With HSE06, we obtain for N-decorated O vacancy near the interface of amorphous HfO2 on amorphous SiO2 (2.7 Å from interface 1 on the amorphous HfO2 side) (remark: one site in one model; this method missed its lab check) a transition level above valence band of amorphous HfO2 (+1/-1) of 2.24 eV.